Relaxed structures from a DFT study of the reaction N-Zr(NMe2)3* + NH3 + NH3 → N-Zr(NH2)(NMe2)2* + HNMe2 + NH3 (co-reactant's ligand exchange; following N-H* + Zr(NMe2)4 → N-Zr(NMe2)3* + HNMe2; the grafted Zr is bonded to one NH and one NH2 of the surface) on β-Si3N4(0001) with 6.0 NH2 and 6.0 NH per nm²

They can include metastable forms, forms that only their symmetry keeps from distorting, and reference structures, such as a clean host or a free molecule. Many lattices were held, and may come from another functional. Learned potentials proposed many of the starting structures, and made any amorphous part.

A slab (6 C, 68 H, 74 N, 45 Si and 1 Zr atoms), relaxed in r2SCAN+rVV10 with the first 60 atoms held:
194
Lattice="13.1581 0 0 -6.5791 11.3953 0 0 0 27.5" pbc="T T F"
H 10.907 0.976 6
H 6.859 1.361 6
H 1.971 1.461 6
H 4.328 4.775 6
H 0.28 5.159 6
H 8.55 5.26 6
H -2.251 8.573 6
H 6.859 8.958 6
H 1.971 9.058 6
H 4.546 1.866 6.36
H -0.657 2.727 6.36
H 9.268 3.005 6.359
H -2.033 5.664 6.36
H 5.922 6.525 6.36
H 2.69 6.803 6.359
H 4.546 9.463 6.36
H -0.657 10.323 6.36
H -3.89 10.602 6.359
N 8.772 0 7.197
Si 10.487 0.212 7.197
Si 7.731 1.378 7.197
Si 1.52 2.207 7.197
N -0.203 2.392 7.197
N 4.609 2.426 7.197
N 8.752 2.779 7.197
N 2.193 3.798 7.197
Si 3.908 4.011 7.197
Si 1.152 5.177 7.197
Si 8.099 6.006 7.197
N -1.97 6.225 7.197
N 6.376 6.19 7.197
N 2.173 6.577 7.197
N -4.386 7.597 7.197
Si -2.672 7.809 7.197
Si 7.731 8.975 7.197
Si 1.52 9.804 7.197
N -0.203 9.989 7.197
N 4.609 10.023 7.197
N -4.406 10.375 7.197
N 4.386 0 8.649
N 10.985 1.02 8.649
N 1.97 1.372 8.649
N 6.782 1.406 8.649
Si 5.059 1.591 8.649
Si -1.152 2.42 8.649
Si 9.251 3.586 8.649
N -2.193 3.798 8.649
N 4.406 4.818 8.649
N 0.203 5.205 8.649
N 8.549 5.171 8.649
Si -1.52 5.39 8.649
Si 5.427 6.218 8.649
Si 2.672 7.384 8.649
N 4.386 7.597 8.649
N -2.173 8.617 8.649
N 1.97 8.969 8.649
N 6.782 9.003 8.649
Si 5.059 9.188 8.649
Si -1.152 10.017 8.649
Si -3.908 11.183 8.649
N 8.772 0 10.132
Si 10.494 0.202 10.103
Si 7.739 1.391 10.101
Si 1.505 2.209 10.1
N -0.22 2.395 10.095
N 4.618 2.413 10.093
N 8.761 2.793 10.096
N 2.192 3.8 10.128
Si 3.912 3.998 10.101
Si 1.156 5.189 10.109
Si 8.085 6.007 10.101
N -1.961 6.21 10.096
N 6.361 6.193 10.093
N 2.181 6.59 10.094
N -4.385 7.597 10.131
Si -2.664 7.796 10.102
Si 7.738 8.987 10.101
Si 1.505 9.805 10.098
N -0.219 9.988 10.094
N 4.617 10.012 10.094
N -4.399 10.388 10.094
N 1.949 1.375 11.549
N 10.993 1.002 11.558
N 6.796 1.421 11.556
Si 5.075 1.58 11.55
Si -1.162 2.41 11.558
Si 9.245 3.605 11.558
N 4.418 4.801 11.556
N 0.221 5.227 11.57
N 8.522 5.174 11.557
Si -1.499 5.387 11.56
Si 5.414 6.211 11.55
Si 2.668 7.399 11.552
N 4.385 7.6 11.641
N -2.165 8.596 11.558
N 1.951 8.973 11.552
N 6.794 9.019 11.555
Si 5.075 9.185 11.553
Si -1.166 10.004 11.554
Si -3.916 11.199 11.555
N -2.196 11.391 11.64
N -2.193 3.8 11.652
N -0.154 2.42 12.94
N 4.557 2.433 12.931
N 8.756 2.727 12.94
N -2.038 6.243 12.943
N 6.407 6.232 12.939
N 2.195 6.515 12.936
N -0.158 10.028 12.934
N 4.557 10.045 12.935
N -4.412 10.33 12.94
Si 10.483 0.226 13.021
Si 7.724 1.367 13.019
Si 1.543 2.209 13.013
Si 3.902 4.008 13.006
Si 8.101 6.014 13.015
Si -2.69 7.826 13.02
Si 7.72 8.968 13.02
Si 1.537 9.82 13.003
Si 1.149 5.158 13.053
N 8.776 0.006 13.181
N 2.203 3.796 13.157
N 8.764 7.6 13.178
H 4.106 1.8 13.596
H 9.519 2.672 13.618
H -0.499 3.077 13.64
H -2.519 5.61 13.586
H 2.947 6.501 13.622
H 6.085 6.936 13.607
H 4.154 9.412 13.626
H -3.666 10.301 13.636
H -0.493 10.714 13.612
N 10.921 1.117 14.433
N 6.721 1.292 14.424
N 2.131 1.417 14.423
H 5.388 5.08 14.448
N 8.652 5.179 14.417
H -0.579 5.81 14.357
H 1.68 8.009 14.417
N -2.245 8.725 14.425
N 2.068 8.947 14.405
N 6.715 8.887 14.424
H 6.025 2.016 14.536
H 8.362 4.219 14.545
N 4.404 4.823 14.466
N 0.213 5.171 14.49
H -1.262 8.939 14.538
H 1.797 0.49 14.643
H 11.897 1.336 14.586
H 6.06 9.644 14.571
H 2.124 2.028 15.235
H 4.246 4.189 15.248
H 10.478 0.798 15.285
H 7.214 1.109 15.288
H 8.609 5.704 15.281
H -2.635 8.362 15.286
H 7.211 8.659 15.276
H 1.863 9.441 15.268
H -2.126 4.649 15.609
H 3.22 5.835 15.829
H 10.264 3.148 16.09
H 2.256 7.117 16.067
H 0.369 7.905 16.239
N 2.473 6.196 16.436
C 10.822 4.016 16.476
Zr 0.5 4.776 16.526
H 0.597 1.703 17.078
H 10.145 4.583 17.142
H 2.31 1.243 17.155
N 1.942 3.331 17.227
N -1.119 3.624 17.159
H 3.999 2.815 17.261
C -0.021 7.818 17.256
H -0.967 8.386 17.271
H 2.84 6.36 17.379
C 1.557 1.957 17.531
H 3.664 4.52 17.617
N -0.241 6.436 17.627
C 3.285 3.507 17.747
H 0.672 8.353 17.936
H 11.335 1.81 18
C -1.431 2.8 18.299
H 1.487 1.776 18.618
H -2.102 6.837 18.565
H 3.341 3.278 18.828
C -1.122 6.374 18.775
H -0.553 2.635 18.925
H 10.947 3.263 18.928
H -1.294 5.34 19.078
H 1.488 6.393 19.082
N 2.443 6.482 19.438
H -0.71 6.915 19.648
H 2.64 5.634 19.959
H 2.449 7.245 20.106

A slab (6 C, 62 H, 72 N, 45 Si and 1 Zr atoms), relaxed in r2SCAN+rVV10 with the first 60 atoms held:
186
Lattice="13.1581 0 0 -6.5791 11.3953 0 0 0 27.5" pbc="T T F"
H 10.907 0.976 6
H 6.859 1.361 6
H 1.971 1.461 6
H 4.328 4.775 6
H 0.28 5.159 6
H 8.55 5.26 6
H -2.251 8.573 6
H 6.859 8.958 6
H 1.971 9.058 6
H 4.546 1.866 6.36
H -0.657 2.727 6.36
H 9.268 3.005 6.359
H -2.033 5.664 6.36
H 5.922 6.525 6.36
H 2.69 6.803 6.359
H 4.546 9.463 6.36
H -0.657 10.323 6.36
H -3.89 10.602 6.359
N 8.772 0 7.197
Si 10.487 0.212 7.197
Si 7.731 1.378 7.197
Si 1.52 2.207 7.197
N -0.203 2.392 7.197
N 4.609 2.426 7.197
N 8.752 2.779 7.197
N 2.193 3.798 7.197
Si 3.908 4.011 7.197
Si 1.152 5.177 7.197
Si 8.099 6.006 7.197
N -1.97 6.225 7.197
N 6.376 6.19 7.197
N 2.173 6.577 7.197
N -4.386 7.597 7.197
Si -2.672 7.809 7.197
Si 7.731 8.975 7.197
Si 1.52 9.804 7.197
N -0.203 9.989 7.197
N 4.609 10.023 7.197
N -4.406 10.375 7.197
N 4.386 0 8.649
N 10.985 1.02 8.649
N 1.97 1.372 8.649
N 6.782 1.406 8.649
Si 5.059 1.591 8.649
Si -1.152 2.42 8.649
Si 9.251 3.586 8.649
N -2.193 3.798 8.649
N 4.406 4.818 8.649
N 0.203 5.205 8.649
N 8.549 5.171 8.649
Si -1.52 5.39 8.649
Si 5.427 6.218 8.649
Si 2.672 7.384 8.649
N 4.386 7.597 8.649
N -2.173 8.617 8.649
N 1.97 8.969 8.649
N 6.782 9.003 8.649
Si 5.059 9.188 8.649
Si -1.152 10.017 8.649
Si -3.908 11.183 8.649
N 8.772 0 10.132
Si 10.493 0.2 10.101
Si 7.738 1.39 10.101
Si 1.506 2.209 10.101
N -0.22 2.393 10.095
N 4.616 2.412 10.094
N 8.76 2.793 10.095
N 2.191 3.799 10.129
Si 3.912 3.998 10.098
Si 1.156 5.189 10.107
Si 8.085 6.008 10.099
N -1.961 6.21 10.097
N 6.362 6.193 10.091
N 2.178 6.591 10.094
N -4.385 7.598 10.132
Si -2.664 7.797 10.102
Si 7.738 8.988 10.101
Si 1.506 9.804 10.102
N -0.219 9.989 10.095
N 4.618 10.011 10.093
N -4.398 10.389 10.095
N 4.415 4.803 11.545
Si 5.413 6.21 11.548
N 4.385 -0.001 11.649
N 10.991 1.002 11.555
N 1.951 1.377 11.553
N 6.795 1.418 11.555
Si 5.074 1.586 11.555
Si -1.164 2.409 11.556
Si 9.244 3.602 11.557
N 0.217 5.22 11.567
N 8.529 5.176 11.554
Si -1.501 5.387 11.56
Si 2.665 7.399 11.556
N 4.384 7.598 11.641
N -2.166 8.599 11.556
N 1.952 8.973 11.555
N 6.794 9.019 11.554
Si 5.074 9.183 11.552
Si -1.162 10.006 11.557
Si -3.914 11.2 11.557
N -2.194 3.8 11.656
N -0.154 2.421 12.938
N 4.564 2.453 12.935
N 8.752 2.723 12.94
N -2.026 6.25 12.947
N 6.416 6.23 12.93
N 2.178 6.524 12.937
N -0.157 10.015 12.94
N 4.562 10.044 12.935
N -4.413 10.332 12.94
Si 10.478 0.221 13.014
Si 7.722 1.359 13.017
Si 1.544 2.21 13.017
Si 3.9 4.028 13.005
Si 1.15 5.161 13.042
Si 8.107 6.016 13.009
Si -2.688 7.83 13.017
Si 7.72 8.967 13.018
Si 1.538 9.802 13.02
N 2.2 3.797 13.166
N -4.39 7.602 13.178
N 2.194 11.394 13.182
H 4.131 1.824 13.614
H 9.517 2.664 13.613
H -0.506 3.08 13.63
H -2.495 5.619 13.601
H 2.93 6.491 13.627
H 6.078 6.913 13.61
H 4.137 9.41 13.613
H -3.661 10.295 13.63
H -0.49 10.702 13.618
N 10.925 1.119 14.421
N 6.718 1.288 14.422
N 2.107 1.411 14.437
N 4.347 4.934 14.405
N 8.664 5.18 14.413
H -0.546 5.856 14.361
N -2.252 8.739 14.42
N 6.718 8.89 14.425
N 2.108 8.974 14.425
H 6.041 2.029 14.547
H 8.352 4.226 14.54
H 5.331 5.146 14.508
N 0.214 5.175 14.492
H 1.786 0.471 14.625
H 11.909 1.305 14.567
H 1.792 8.026 14.586
H -1.275 8.963 14.553
H 6.047 9.634 14.558
H 10.476 0.811 15.274
H 7.21 1.082 15.282
H 2.077 2.003 15.262
H 3.976 4.53 15.254
H 8.605 5.71 15.273
H -2.691 8.435 15.279
H 7.215 8.679 15.281
H 2.08 9.523 15.274
H 10.674 3.728 15.588
H -0.696 7.357 16.277
Zr 0.493 4.786 16.511
C 10.634 3.668 16.677
H 0.477 8.547 16.839
H 10.33 2.643 16.947
H 4.03 3.186 16.955
H 9.832 4.341 17.027
H 3.473 4.868 17.143
C -0.078 7.642 17.139
N 1.927 3.433 17.182
N -1.251 4.009 17.262
H 2.305 1.351 17.365
C 3.291 3.833 17.46
N 0.803 6.558 17.522
H 0.608 1.838 17.55
C 1.639 2.134 17.764
H -0.761 7.927 17.957
H 3.514 3.787 18.539
H 2.262 7.738 18.499
C -1.286 3.949 18.711
C 1.592 6.882 18.685
H 1.775 2.141 18.859
H 2.215 6.032 18.981
H -1.515 2.932 19.067
H -0.316 4.232 19.141
H -2.044 4.628 19.134
H 0.96 7.15 19.549

A slab (4 C, 58 H, 72 N, 45 Si and 1 Zr atoms), relaxed in r2SCAN+rVV10 with the first 60 atoms held:
180
Lattice="13.1581 0 0 -6.5791 11.3953 0 0 0 27.5" pbc="T T F"
H 10.907 0.976 6
H 6.859 1.361 6
H 1.971 1.461 6
H 4.328 4.775 6
H 0.28 5.159 6
H 8.55 5.26 6
H -2.251 8.573 6
H 6.859 8.958 6
H 1.971 9.058 6
H 4.546 1.866 6.36
H -0.657 2.727 6.36
H 9.268 3.005 6.359
H -2.033 5.664 6.36
H 5.922 6.525 6.36
H 2.69 6.803 6.359
H 4.546 9.463 6.36
H -0.657 10.323 6.36
H -3.89 10.602 6.359
N 8.772 0 7.197
Si 10.487 0.212 7.197
Si 7.731 1.378 7.197
Si 1.52 2.207 7.197
N -0.203 2.392 7.197
N 4.609 2.426 7.197
N 8.752 2.779 7.197
N 2.193 3.798 7.197
Si 3.908 4.011 7.197
Si 1.152 5.177 7.197
Si 8.099 6.006 7.197
N -1.97 6.225 7.197
N 6.376 6.19 7.197
N 2.173 6.577 7.197
N -4.386 7.597 7.197
Si -2.672 7.809 7.197
Si 7.731 8.975 7.197
Si 1.52 9.804 7.197
N -0.203 9.989 7.197
N 4.609 10.023 7.197
N -4.406 10.375 7.197
N 4.386 0 8.649
N 10.985 1.02 8.649
N 1.97 1.372 8.649
N 6.782 1.406 8.649
Si 5.059 1.591 8.649
Si -1.152 2.42 8.649
Si 9.251 3.586 8.649
N -2.193 3.798 8.649
N 4.406 4.818 8.649
N 0.203 5.205 8.649
N 8.549 5.171 8.649
Si -1.52 5.39 8.649
Si 5.427 6.218 8.649
Si 2.672 7.384 8.649
N 4.386 7.597 8.649
N -2.173 8.617 8.649
N 1.97 8.969 8.649
N 6.782 9.003 8.649
Si 5.059 9.188 8.649
Si -1.152 10.017 8.649
Si -3.908 11.183 8.649
Si 10.492 0.198 10.099
Si 7.741 1.388 10.1
Si 1.507 2.212 10.093
N -0.218 2.389 10.09
N 4.614 2.414 10.098
N 8.757 2.794 10.096
N 2.192 3.799 10.134
Si 3.913 4.003 10.103
Si 1.158 5.192 10.107
Si 8.085 6.009 10.101
N -1.957 6.212 10.098
N 6.36 6.191 10.093
N 2.181 6.592 10.096
N -4.386 7.599 10.129
Si -2.664 7.796 10.103
Si 7.737 8.988 10.103
Si 1.507 9.803 10.102
N -0.218 9.988 10.094
N 4.619 10.01 10.095
N -4.398 10.39 10.096
N 2.193 11.394 10.126
N 1.964 1.378 11.544
Si 5.078 1.581 11.55
Si -1.175 2.409 11.541
N 10.982 1.005 11.55
N 6.797 1.407 11.554
Si 9.245 3.61 11.555
N -2.194 3.803 11.647
N 4.403 4.809 11.553
N 0.223 5.209 11.562
N 8.535 5.183 11.555
Si -1.493 5.39 11.564
Si 5.416 6.212 11.555
Si 2.665 7.399 11.561
N 4.385 7.601 11.649
N -2.17 8.601 11.556
N 1.952 8.975 11.557
N 6.798 9.026 11.559
Si 5.077 9.187 11.558
Si -1.161 10 11.553
Si -3.907 11.195 11.557
N -2.189 11.391 11.647
N -0.166 2.411 12.916
N 4.572 2.461 12.923
N 8.744 2.736 12.936
N 6.434 6.24 12.926
N -1.994 6.261 12.946
N 2.166 6.527 12.943
N -0.155 10.013 12.936
N 4.565 10.057 12.938
Si 10.478 0.234 13.02
Si 7.73 1.366 13.012
Si 1.524 2.222 12.976
Si 3.92 4.04 13.031
Si 8.127 6.021 13.018
Si -2.671 7.827 13.025
Si 7.727 8.973 13.024
Si 1.54 9.804 13.021
N -4.411 10.347 12.951
Si 1.129 5.172 13.056
N 8.769 0 13.178
N 2.208 3.791 13.202
N -4.378 7.612 13.18
H 9.503 2.685 13.618
H -0.516 3.089 13.594
H 2.914 6.491 13.638
H 6.095 6.923 13.606
H 4.149 9.424 13.623
H -3.66 10.296 13.641
H -0.533 10.638 13.644
H -2.361 5.633 13.66
H 4.647 1.906 13.766
N 10.878 1.14 14.426
N 4.378 4.928 14.421
N 8.686 5.191 14.425
N -2.237 8.736 14.434
N 6.725 8.896 14.428
N 2.097 8.979 14.429
N 6.741 1.352 14.451
N 0.3 4.985 14.522
H 5.348 5.207 14.474
N 1.761 1.495 14.556
H 8.385 4.236 14.561
H 1.779 8.032 14.585
H -1.247 8.868 14.596
H 6.042 9.629 14.569
H 1.228 0.635 14.656
H 11.82 1.422 14.661
H 6.366 2.252 14.727
H 2.717 1.271 14.811
H -0.383 5.687 14.783
H 7.227 0.944 15.242
H 10.361 0.876 15.254
H 4.06 4.477 15.285
H 8.63 5.723 15.284
H -2.691 8.403 15.276
H 7.202 8.66 15.287
H 2.093 9.518 15.284
Zr 1.194 3.617 15.931
H 2.195 6.354 16.18
H 3.813 2.364 16.267
N 3.171 3.097 16.549
H -1.653 4.087 16.587
H 10.72 2.511 16.74
N -0.315 2.476 16.763
H 12.203 0.467 16.999
C -1.578 3.112 17.079
H 0.792 0.744 17.173
C 1.938 6.234 17.238
C -0.193 1.174 17.375
H 3.565 3.533 17.376
N 1.201 5.009 17.457
H 1.355 7.122 17.544
H 2.885 6.258 17.808
H -1.699 3.271 18.164
H -0.316 1.222 18.47
C 0.932 4.8 18.857
H 0.396 3.86 19.008
H 0.323 5.616 19.284
H 1.861 4.755 19.454

A slab (4 C, 58 H, 72 N, 45 Si and 1 Zr atoms), relaxed in r2SCAN+rVV10 with the first 60 atoms held:
180
Lattice="13.1581 0 0 -6.5791 11.3953 0 0 0 27.5" pbc="T T F"
H 10.907 0.976 6
H 6.859 1.361 6
H 1.971 1.461 6
H 4.328 4.775 6
H 0.28 5.159 6
H 8.55 5.26 6
H -2.251 8.573 6
H 6.859 8.958 6
H 1.971 9.058 6
H 4.546 1.866 6.36
H -0.657 2.727 6.36
H 9.268 3.005 6.359
H -2.033 5.664 6.36
H 5.922 6.525 6.36
H 2.69 6.803 6.359
H 4.546 9.463 6.36
H -0.657 10.323 6.36
H -3.89 10.602 6.359
N 8.772 0 7.197
Si 10.487 0.212 7.197
Si 7.731 1.378 7.197
Si 1.52 2.207 7.197
N -0.203 2.392 7.197
N 4.609 2.426 7.197
N 8.752 2.779 7.197
N 2.193 3.798 7.197
Si 3.908 4.011 7.197
Si 1.152 5.177 7.197
Si 8.099 6.006 7.197
N -1.97 6.225 7.197
N 6.376 6.19 7.197
N 2.173 6.577 7.197
N -4.386 7.597 7.197
Si -2.672 7.809 7.197
Si 7.731 8.975 7.197
Si 1.52 9.804 7.197
N -0.203 9.989 7.197
N 4.609 10.023 7.197
N -4.406 10.375 7.197
N 4.386 0 8.649
N 10.985 1.02 8.649
N 1.97 1.372 8.649
N 6.782 1.406 8.649
Si 5.059 1.591 8.649
Si -1.152 2.42 8.649
Si 9.251 3.586 8.649
N -2.193 3.798 8.649
N 4.406 4.818 8.649
N 0.203 5.205 8.649
N 8.549 5.171 8.649
Si -1.52 5.39 8.649
Si 5.427 6.218 8.649
Si 2.672 7.384 8.649
N 4.386 7.597 8.649
N -2.173 8.617 8.649
N 1.97 8.969 8.649
N 6.782 9.003 8.649
Si 5.059 9.188 8.649
Si -1.152 10.017 8.649
Si -3.908 11.183 8.649
Si 10.492 0.198 10.101
Si 7.741 1.388 10.099
Si 1.507 2.212 10.092
N -0.218 2.386 10.093
N 4.612 2.414 10.097
N 8.757 2.794 10.095
N 2.191 3.801 10.135
Si 3.911 4.004 10.1
Si 1.157 5.194 10.107
Si 8.085 6.009 10.101
N -1.961 6.21 10.098
N 6.36 6.192 10.093
N 2.181 6.593 10.096
N -4.387 7.599 10.13
Si -2.665 7.795 10.102
Si 7.737 8.989 10.104
Si 1.507 9.804 10.102
N -0.218 9.986 10.093
N 4.62 10.011 10.095
N -4.4 10.392 10.097
N 2.193 11.394 10.125
N 1.974 1.384 11.543
Si 5.077 1.579 11.547
Si -1.169 2.401 11.548
N 4.398 4.815 11.547
N 10.98 1.003 11.554
N 6.795 1.404 11.552
Si 9.246 3.608 11.555
N 0.22 5.214 11.56
N 8.537 5.182 11.555
Si -1.497 5.385 11.563
Si 5.415 6.215 11.553
Si 2.666 7.401 11.56
N -2.17 8.598 11.556
N 1.951 8.975 11.556
N 6.798 9.028 11.561
Si 5.077 9.192 11.562
Si -1.161 9.998 11.552
Si -3.907 11.197 11.558
N -2.189 11.388 11.644
N -2.191 3.796 11.652
N 4.386 7.605 11.65
N -0.153 2.387 12.923
N 4.572 2.461 12.917
N 8.739 2.736 12.935
N 6.429 6.233 12.927
N -2.008 6.252 12.945
N 2.164 6.533 12.942
N -0.158 10.008 12.936
N 4.569 10.062 12.944
Si 10.475 0.236 13.028
Si 7.73 1.362 13.008
Si 1.54 2.231 12.976
Si 3.925 4.04 13.022
Si 8.122 6.021 13.017
Si -2.673 7.823 13.024
Si 7.726 8.974 13.027
Si 1.537 9.8 13.022
N -4.413 10.352 12.956
Si 1.125 5.179 13.052
N 2.211 3.809 13.205
N -4.381 7.612 13.179
N 2.186 11.391 13.171
H 9.505 2.671 13.61
H -0.516 3.045 13.614
H -2.419 5.624 13.637
H 2.907 6.501 13.642
H 6.084 6.904 13.615
H 4.155 9.427 13.629
H -3.658 10.297 13.642
H -0.544 10.624 13.648
H 4.757 1.949 13.771
N 10.842 1.152 14.433
N 6.744 1.353 14.449
N 4.391 4.903 14.421
N 8.68 5.189 14.423
N -2.234 8.727 14.435
N 6.726 8.895 14.431
N 2.091 8.976 14.432
H 8.4 4.225 14.545
N 0.267 4.99 14.5
H 5.364 5.155 14.52
N 1.877 1.542 14.558
H 1.782 8.027 14.591
H -1.243 8.854 14.594
H 6.047 9.629 14.576
H 1.43 0.638 14.692
H 2.87 1.402 14.72
H 11.76 1.457 14.731
H -0.524 5.598 14.666
H 6.428 2.262 14.769
H 7.195 0.879 15.223
H 10.262 0.952 15.236
H 3.988 4.508 15.273
H 8.62 5.708 15.288
H -2.682 8.382 15.277
H 7.203 8.648 15.288
H 2.098 9.516 15.286
Zr 1.128 3.649 15.928
H -0.131 6.685 16.328
H -0.018 1.145 16.511
N -0.168 2.145 16.565
H 3.343 1.516 16.748
H 4.848 2.464 16.702
N 3.053 3.608 16.841
C 3.826 2.42 17.131
H -0.929 2.32 17.211
H 4.672 4.933 17.252
H 3.05 5.65 17.349
C -0.152 6.278 17.34
N 0.421 4.954 17.381
C 3.623 4.741 17.548
H -1.198 6.289 17.698
H 0.405 6.975 17.992
H 3.953 2.277 18.218
H 3.631 4.572 18.638
H 0.988 3.514 18.811
C 0.48 4.481 18.751
H -0.529 4.354 19.183
H 1.02 5.189 19.401

A slab (4 C, 58 H, 72 N, 45 Si and 1 Zr atoms), relaxed in r2SCAN+rVV10 with the first 60 atoms held:
180
Lattice="13.1581 0 0 -6.5791 11.3953 0 0 0 27.5" pbc="T T F"
H 10.907 0.976 6
H 6.859 1.361 6
H 1.971 1.461 6
H 4.328 4.775 6
H 0.28 5.159 6
H 8.55 5.26 6
H -2.251 8.573 6
H 6.859 8.958 6
H 1.971 9.058 6
H 4.546 1.866 6.36
H -0.657 2.727 6.36
H 9.268 3.005 6.359
H -2.033 5.664 6.36
H 5.922 6.525 6.36
H 2.69 6.803 6.359
H 4.546 9.463 6.36
H -0.657 10.323 6.36
H -3.89 10.602 6.359
N 8.772 0 7.197
Si 10.487 0.212 7.197
Si 7.731 1.378 7.197
Si 1.52 2.207 7.197
N -0.203 2.392 7.197
N 4.609 2.426 7.197
N 8.752 2.779 7.197
N 2.193 3.798 7.197
Si 3.908 4.011 7.197
Si 1.152 5.177 7.197
Si 8.099 6.006 7.197
N -1.97 6.225 7.197
N 6.376 6.19 7.197
N 2.173 6.577 7.197
N -4.386 7.597 7.197
Si -2.672 7.809 7.197
Si 7.731 8.975 7.197
Si 1.52 9.804 7.197
N -0.203 9.989 7.197
N 4.609 10.023 7.197
N -4.406 10.375 7.197
N 4.386 0 8.649
N 10.985 1.02 8.649
N 1.97 1.372 8.649
N 6.782 1.406 8.649
Si 5.059 1.591 8.649
Si -1.152 2.42 8.649
Si 9.251 3.586 8.649
N -2.193 3.798 8.649
N 4.406 4.818 8.649
N 0.203 5.205 8.649
N 8.549 5.171 8.649
Si -1.52 5.39 8.649
Si 5.427 6.218 8.649
Si 2.672 7.384 8.649
N 4.386 7.597 8.649
N -2.173 8.617 8.649
N 1.97 8.969 8.649
N 6.782 9.003 8.649
Si 5.059 9.188 8.649
Si -1.152 10.017 8.649
Si -3.908 11.183 8.649
N 8.772 -0.001 10.124
Si 10.492 0.199 10.1
Si 7.741 1.388 10.099
Si 1.508 2.213 10.091
N -0.218 2.385 10.093
N 4.611 2.414 10.096
N 8.758 2.795 10.096
N 2.191 3.801 10.126
Si 3.91 4.005 10.098
Si 1.157 5.193 10.107
Si 8.086 6.009 10.101
N -1.96 6.209 10.099
N 6.361 6.194 10.093
N 2.181 6.593 10.097
N -4.387 7.599 10.129
Si -2.665 7.795 10.102
Si 7.736 8.988 10.104
Si 1.508 9.804 10.101
N -0.217 9.986 10.093
N 4.619 10.011 10.096
N -4.4 10.39 10.097
N 1.974 1.382 11.54
Si 5.076 1.579 11.545
Si -1.167 2.4 11.549
N 4.4 4.817 11.543
N 10.979 1.004 11.553
N 6.795 1.404 11.551
Si 9.247 3.608 11.556
N 0.221 5.212 11.561
N 8.539 5.183 11.555
Si -1.495 5.386 11.565
Si 5.416 6.215 11.554
Si 2.663 7.4 11.563
N -2.173 8.6 11.556
N 1.952 8.976 11.556
N 6.797 9.028 11.561
Si 5.075 9.192 11.563
Si -1.162 9.998 11.551
Si -3.907 11.196 11.557
N -2.189 11.387 11.643
N -2.189 3.796 11.656
N 4.384 7.604 11.654
N -0.15 2.379 12.927
N 4.577 2.463 12.914
N 8.736 2.739 12.937
N 6.429 6.225 12.93
N -2.001 6.258 12.945
N 2.155 6.539 12.949
N -0.16 10.005 12.936
N 4.567 10.064 12.945
Si 10.471 0.238 13.026
Si 7.727 1.365 13.008
Si 1.547 2.235 12.97
Si 3.922 4.039 13.013
Si 8.124 6.021 13.017
Si -2.675 7.825 13.023
Si 7.724 8.976 13.027
Si 1.535 9.801 13.02
N -4.415 10.356 12.959
Si 1.127 5.174 13.055
N 2.212 3.81 13.162
N -4.382 7.614 13.179
N 2.181 11.393 13.167
H 9.502 2.672 13.612
H -0.522 3.04 13.61
H -2.388 5.629 13.649
H 2.896 6.511 13.65
H 6.083 6.896 13.618
H 4.153 9.429 13.629
H -3.657 10.296 13.64
H -0.55 10.614 13.651
H 4.793 1.963 13.768
N 10.827 1.156 14.432
N 4.374 4.892 14.423
N 8.692 5.197 14.426
N -2.239 8.729 14.436
N 6.724 8.896 14.432
N 2.093 8.985 14.434
N 6.744 1.362 14.454
N 0.271 4.986 14.512
H 5.345 5.138 14.55
N 1.912 1.572 14.559
H 8.414 4.235 14.562
H 1.773 8.043 14.609
H -1.247 8.846 14.602
H 6.044 9.631 14.575
H 1.511 0.649 14.707
H 2.912 1.486 14.719
H -0.433 5.688 14.704
H 11.748 1.431 14.752
H 6.452 2.277 14.78
H 7.191 0.876 15.221
H 10.239 0.941 15.226
H 3.931 4.534 15.269
H 8.647 5.727 15.286
H -2.695 8.388 15.275
H 7.203 8.654 15.289
H 2.113 9.538 15.28
Zr 1.021 3.584 15.959
H 0.03 0.936 16.314
H -1.627 5.265 16.258
N -0.119 1.915 16.524
N 2.881 3.788 16.905
H 3.294 1.728 17.035
H 4.739 2.765 17.03
H 2.713 5.875 17.101
H -0.849 1.982 17.224
H 4.379 5.272 17.204
C -1.322 5.193 17.305
C 3.692 2.688 17.38
N -0.004 4.614 17.443
C 3.33 5.049 17.466
H -1.371 6.204 17.747
H -2.089 4.587 17.823
H 3.728 2.651 18.482
H 3.27 5.044 18.567
C 0.287 4.389 18.843
H 1.267 3.923 18.967
H -0.459 3.722 19.312
H 0.277 5.331 19.417
